SmPdSb$_2$ (P4/nmm) | DFT-r2SCAN | superconducting transition temperature for μ* = 0.10 without 4f moments: 4.6 K | superconducting transition temperature for μ* = 0.16 without 4f moments: 2.7 K
HoNiAl (P-62m) | DFT-r2SCAN | superconducting transition temperature for μ* = 0.10 without 4f moments: 2.8 K | superconducting transition temperature for μ* = 0.16 without 4f moments: 1.1 K
TmCuAl (P$\bar{6}$2m) | DFT-r2SCAN | superconducting transition temperature for μ* = 0.10 without 4f moments: 0.55 K | superconducting transition temperature for μ* = 0.16 without 4f moments: 0.00 K
Er3Ni6Al2 (Im-3m) | DFT-r2SCAN | superconducting transition temperature for μ* = 0.10 without 4f moments: 0.17 K | superconducting transition temperature for μ* = 0.16 without 4f moments: 0.00 K
TmMgIn (P-62m) | DFT-r2SCAN | superconducting transition temperature for μ* = 0.10 without 4f moments: 0.00 K | superconducting transition temperature for μ* = 0.16 without 4f moments: 0.00 K
Tm2AlSi2 (Immm) | DFT-r2SCAN | superconducting transition temperature for μ* = 0.10 without 4f moments: 1.8 K | superconducting transition temperature for μ* = 0.16 without 4f moments: 0.40 K